Compound & Theory & Energy from the start [eV] \\
\hline
Si: the Si(001) surface with 1 Al and 2 O added, structure 619b35 & PBEsol & 0.62 \\
HfO2: monoclinic HfO2 with 2 N and 1 Si added, and 1 Hf and 1 O removed, structure 00e886 & PBEsol & 0.07 \\
GaN + 1 Si − 2 Ga (charge −2, config. 107934) & DFT (r2SCAN) & -0.65 \\
SiC: 4H-SiC with 1 O added, and 2 C and 1 Si removed, in charge state +2, structure 09187d & PBEsol & -2.43 \\
SiO2: α-quartz with 2 C and 1 N added, and 2 O removed, in charge state +1, structure 80dac9 & PBEsol & -0.02 \\
Cu: the Cu(111) surface with 2 Si and 2 H added, structure d6472e & DFT (r2SCAN) & -0.48 \\
Ru: the Ru(0001) surface with 1 N, 1 O, 1 Ru and 1 H added, structure 559aeb & PBEsol & 1.16 \\
Al2O3: α-Al2O3 with 1 N added and 3 O removed, in charge state +1, structure 5cd89a & DFT (r2SCAN) & -0.47 \\